crystal; system; method; remark; +1/0 trap level above the valence band edge of amorphous SiO₂ [eV]; EC − Et (+1/0, a-SiO₂) [eV]
C interstitial at SiO₂/4H-SiC interfaces on the two polar faces; 0.7 Å into the 4H-SiC from interface 2, the C face, (000-1), of 4H-SiC against SiO2, bonded to 1 C + 3 Si at charge +2, bonded to 1 C + 1 H + 2 Si at charge -2; HSE06; "one site in one model; this method missed its lab check"; 3.54; 3.94